DFT results

According to DFT-PBEsol, bcc Mo Σ3 (112)[11̄0] symmetric tilt grain boundary containing Hf solute (A = 0.73 nm² per solute) (remark: the same calculation in r2SCAN missed its lab check) has a segregation energy from a substitutional site in bulk Mo (negative if bound) (most stable site) of -0.01 eV.